Q: What does r²SCAN give for Sc₄Tl₂O in No. 139?
A: The cell volume per atom is 20 Å³/atom.

Q: What does r2SCAN+rVV10 give for the P6₃/mmc Ti₃AlC₂(0001)/Pnma LaYO₃(110) interface?
A: The shortest interatomic distance across the interface is 2.07 Å and the interfacial dipole shift is 4.16 eV.

Task: estimate the r2SCAN+rVV10 result for the Fd3̄m ZrW₂(111)/R3̄ La₄Ti₃O₁₂(0001) interface.
Answer: shortest interatomic distance across the interface 2.07 Å and interfacial dipole shift 2.77 eV

Q: What does r2SCAN+rVV10 with HSE06 band edges give for ML Sb₂Te₃/Nb(110) (remark: the sheet didn't stay whole; this method failed a lab check: a barrier's change between two contacts, against spectra)?
A: The Φ_Bn is 0.0276 eV and the Φ_Bp is 0.706 eV.

Q: What does HSE06 with spin–orbit coupling give for the interface of AlAs₀.₈₇₅Sb₀.₁₂₅ with AlAs (substrate: GaAs(110))?
A: The electron barrier from AlAs₀.₈₇₅Sb₀.₁₂₅ into AlAs is 0.0547 eV, the hole barrier from AlAs₀.₈₇₅Sb₀.₁₂₅ into AlAs is 0.315 eV, the theoretical band gap of AlAs₀.₈₇₅Sb₀.₁₂₅ is 1.60 eV and the theoretical band gap of AlAs is 1.97 eV.

Task: estimate the r2SCAN+rVV10 with HSE06 band edges result for the Cmcm Nb₂B₃(010)/R3̄ BaSnF₆(112̄0) interface (remark: this method failed a lab check: a barrier's change between two metals on one substrate).
Answer: Φ_Bn 0.844 eV and Φ_Bp 6.91 eV

Task: estimate the r2SCAN+rVV10 with HSE06 band edges result for Fm3̄m LiF(100)/P3̄m1 MgAl₂C₂(0001).
Answer: hole barrier from LiF into MgAl₂C₂ -6.70 eV and electron barrier from MgAl₂C₂ into LiF 2.62 eV

Q: What does r2SCAN+rVV10 with HSE06 band edges give for R3̄m RbLuSe₂(0001)/I4̄2d CuInSe₂(110), fit 2?
A: The hole barrier from RbLuSe₂ into CuInSe₂ is 1.12 eV and the electron barrier from CuInSe₂ into RbLuSe₂ is 3.03 eV.

Task: estimate the r2SCAN+rVV10 with HSE06 band edges result for Pnnm InS(010)/P6₃mc MgTe(101̄0).
Answer: hole barrier from InS into MgTe -0.465 eV and electron barrier from MgTe into InS -1.69 eV

Q: What does r2SCAN+rVV10 give for the P6₃/mmc MnSb(101̄0)/I4̄2d ZnSiAs₂(101) interface (remark: this method failed a lab check: work of separation)?
A: The ideal work of separation (W_sep) is 0.982 J/m2.

Task: estimate the r²SCAN result for Hf₃Pd₂In₃ in No. 189.
Answer: first-stage gravimetric Mg uptake capacity 0.9 %

Q: What does r2SCAN with HSE06 band edges give for the interface between TiN and Si(111) (remark: this method failed a lab check: a barrier's change between two nitrides or other such compounds on Si or Ge)?
A: The Φ_Bn is 0.463 eV and the Φ_Bp is 0.656 eV.
When TiN on Si is measured, the Schottky barrier for electrons is 0.49 eV (n-type) and the Schottky barrier for holes is 0.57 eV ((111) face, p-type, I-V).

Task: estimate the r2SCAN+rVV10 result for the P4/mmm Sr₂Nb₅O₉(001)/Pnma Nd₂S₃(101) interface.
Answer: shortest interatomic distance across the interface 2.51 Å and interfacial dipole shift -0.652 eV

Task: estimate the r2SCAN+rVV10 result for the P6̄m2 WC(112̄0)/Fm3̄m NiSi₂(111) interface.
Answer: ideal work of separation (W_sep) 3.28 J/m2, shortest interatomic distance across the interface 1.83 Å and interfacial contact potential 0.0800 eV

Task: estimate the r2SCAN+rVV10 with HSE06 band edges result for P4mm BaTiO₃(210)/P6₃mc BeO(101̄0).
Answer: hole barrier from BaTiO₃ into BeO 1.46 eV and electron barrier from BeO into BaTiO₃ -4.85 eV

Task: estimate the r2SCAN+rVV10 with HSE06 band edges result for Fm-3m SrSe(100) on F-43m ZnSe(110).
Answer: hole barrier from SrSe into ZnSe 0.0596 eV and electron barrier from ZnSe into SrSe 0.658 eV

Task: estimate the r²SCAN result for SrTa₂Ir₂ in No. 139.
Answer: cell volume per atom 21 Å³/atom

Q: What does r2SCAN+rVV10 give for the Im3̄m W(110)/Im3̄m Mo(110) interface, fit 2?
A: The ideal work of separation (W_sep) is 6.48 J/m2, the shortest interatomic distance across the interface is 2.72 Å and the interfacial contact potential is 0.319 eV.

Q: What does r2SCAN+rVV10 give for the Fm3̄m Al(100)/R3̄m CuCrO₂(11̄02) interface?
A: The shortest interatomic distance across the interface is 1.79 Å and the interfacial dipole shift is 0.123 eV.

Task: estimate the r2SCAN+rVV10 result for the Fm3̄m Ca(110)/P6₃/mmc SrAgP(101̄0) interface (remark: this method failed a lab check: work of separation).
Answer: ideal work of separation (W_sep) 1.46 J/m2

Task: estimate the r2SCAN+rVV10 with HSE06 band edges result for the LiNbO₃(112̄0)–Au(001) interface.
Answer: Φ_Bn 1.07 eV

Task: estimate the r2SCAN+rVV10 result for a bilayer with CaFI on top of WSi₂N₄.
Answer: interlayer adhesion energy 14.2 meV Å⁻², interlayer distance d 3.57 Å and dipole-induced potential step at the interface 0.0433 eV

Q: What does r2SCAN+rVV10 give for chromic anhydride in No. 40?
A: The theoretical E_g is 2.2 eV.
In experiments on it, the optical gap is 2.0 eV (crystalline).

Task: estimate the r2SCAN+rVV10 with HSE06 band edges result for Pm3̄m SrTiO₃(100)/Fm3̄m NaCl(100), fit 2.
Answer: hole barrier from SrTiO₃ into NaCl 0.692 eV and electron barrier from NaCl into SrTiO₃ -2.66 eV